DFT results

r2SCAN meta-GGA gives SmVO4 (I41/amd) a density of 5.22 g/cm³ and an energy above competing phases of -237 meV/atom.